First-principles data

Calculations on tetragonal Co-Fe-Pt-Ni compound Co2Fe2PtNi3 (I4mm, No. 107) with PET-OMat-S (machine-learned potential) (remark: without LO-TO splitting) yield a highest phonon wavenumber at q = 0 (without LO–TO splitting) of 258 cm^-1.
With DFT (LDA), we obtain for Ti5WMn4 (P4/mmm) (remark: doubtful: it includes the strain energy of another functional's geometry) a heat of formation of -0.19 eV/atom.
With DFT (LDA), we obtain for monoclinic NaGaAs (sodium gallium arsenide) (C2/m, No. 12) an electronic DOS in a window of about ±0.2 eV centered on the Fermi energy of 0.098 states/eV per atom.
Calculations on monoclinic ordered In0.25Al0.75As0.125P0.125Sb0.75 (Cm, No. 8) (biaxially strained by -1.5% in the (001) plane) with DFT-HSE06 yield a volume per atom of 28.0 Å³/atom.
Calculations on monoclinic Ba1 O8 Sb2 Si1 (C2/m, No. 12) with DFT-HSE06 yield a volume per atom of 14.8 Å³/atom.
Calculations on hexagonal Y-Ni compound YNi (P63/mmc, No. 194) with DFT-HSE06 yield a heat of formation of -0.36 eV/atom.
With PBEsol+DMFT, we obtain for trigonal Co-Ga compound Co2Ga3 (P-3m1, No. 164) ([0001] axis strained uniaxially by -1%) a largest persistent d-electron local moment in the paramagnet of 0.207 μB, a maximum short-time (τ = 0) d-shell moment of 1.381 μB and a QP mass enhancement of 1.406.
With DFT-PBEsol, we obtain for tetragonal Cu-Ag compound Cu2Ag (I4/mmm, No. 139) a heat of formation of 0.08 eV/atom.
With TASK, we obtain for tetragonal Np-Rh-Sn compound Np2Rh2Sn (P4/mbm, No. 127) ([001] axis strained uniaxially by +2%) an electronic DOS in a window of about ±0.2 eV centered on the Fermi energy of 1.873 states/eV per atom, a spin polarization around the Fermi energy of 81.80 % and a maximum spin magnetic moment on a single atom of 3.909 μB.
Calculations on B2 NiTi with WC yield an electronic DOS in a window of about ±0.2 eV centered on the Fermi energy of 1.353 states/eV per atom and an average v_F of 3.475 10⁵ m/s.
Calculations on gamma-Nb4N3 (shear strain of +2.25% between the [001] and [100] directions) with DFT-r2SCAN yield a mean NN distance of 2.173 Å, a shortest bond length from Nb to its first coordination sphere of 2.154 Å and a maximum distance from Nb to its first-shell neighbors of 2.234 Å.
With DFT-PBEsol, we obtain for tetragonal CuHg2GaTe4 (copper mercury gallium telluride) (I-4, No. 82) a min. optical phonon freq. at Γ (imag. as negative) of 28.94 cm^-1.